{"compound": "wurtzite ZnS", "space_group": "P63mc", "system": "+2.25% uniaxial deformation along [0001]", "method": "DFT (LDA)", "energy relative to the unstrained cell [meV/atom]": 3.796, "uniaxial stress, positive in tension [GPa]": 3.164}